Within GGA-PBE, Pd₄Sc₅Li₄ [I4/mmm] is found to have a formation energy from the elements of -0.5 eV per atom.